Compound; Case; Method; Remark; Result
β-Si₃N₄(0001) slab terminated by 6.0 NH₂ and 6.0 NH per square nanometer of surface; "surface N atom (bonded to H and Si, and to Si of the adsorbate; 0.1 Å below the adsorbate-free surface's top heavy atom) beside the adsorbed product of the step N-H* + N-SiH(NMe2)2* → (N)2SiH(NMe2)* + HNMe2 (earlier: SiH(NMe2)3 binds at N-H and loses NMe2 as HNMe2), coverage 0.67 per nm²"; HSE06 ΔSCF on r2SCAN+rVV10 geometries; "its lab check passed, but had no case like this; the product may have lower forms"; "N 1s binding energy (referenced to the vacuum level of the adsorbate-free surface, calibrated to one measured line) 401.13 eV; EB(N 1s) − EB(substrate N 1s) 0.69 eV"
α-cristobalite SiO2(101) with 4.9 single silanols per nm²; "N atom (in C6H16NSi; bonded to 2 C and Si; accepting an H bond from O) of the adsorbed product of the step O-H* + SiMe3(NEt2) → O-SiMe2(NEt2)* + CH4, coverage 0.61 per nm²"; r2SCAN ΔSCF on r2SCAN+rVV10 geometries; "its lab check passed, but had no case like this; the product may have lower forms"; N 1s binding energy (referenced to the vacuum level of the adsorbate-free surface, calibrated to one measured line) 404.20 eV